DFT results

crystal & symmetry & theory & result \\
\hline
C$_{5}$H$_{5}$FIN & P2$_{1}$/m, no. 11 & r2SCAN+D3(BJ) & formation energy -0.29 eV atom⁻¹ \\
Ca6Cd2N & Fm-3m & r2SCAN & lattice constant a 10.10 Å; density 3.091 g/cm3; average distance from each atom to its closest neighbor 2.661 Å; distance from calcium to the closest atom in its first coordination shell 2.401 Å; longest Ca bond length in the first coordination shell 2.401 Å \\